Computed values

- AlMe2Cl adsorbed on bare Ge(100), with buckled dimers (p(2×2)), undissociated, 0.78 molecules/nm²: HSE06-D3//r2SCAN+rVV10 (remark: the same calculation in r2SCAN+rVV10 missed its lab check; at best metastable, as a reacted form is lower in r2SCAN+rVV10) adsorption energy (against half a free [AlMe2Cl]2 molecule) -0.94 eV
- single H₂O molecule on a free-standing nanoporous h-BN monolayer (one N and its three nearest neighbours removed, 6 pore-edge atoms substituted by O): RPBE-D3(0) on r2SCAN+rVV10 geometries (remark: r2SCAN+rVV10 missed its lab check on the few such cases measured) adsorption energy (in its physisorption well, negative if bound) -0.390 eV
- AlMe2Cl adsorbed on GaN(0001), with NH2 on three in four of the top Ga atoms and NH3 on the rest, undissociated, 0.95 molecules/nm²: ωB97M-V//r2SCAN+rVV10 (remark: not checked against measurements; the slab has an unscreened polarization field) adsorption energy (against half a free [AlMe2Cl]2 molecule) -0.69 eV
- N-adatom 2×2 surface of InN(0001), covered with H, reaction GaCH3(g) → GaCH3* (adsorption of a growth species), cell cross-section 1.30 nm² parallel to the surface: RPBE//r2SCAN+rVV10 (remark: not checked against measurements; a bond of the slab itself opens) adsorption energy (negative if bound) -1.75 eV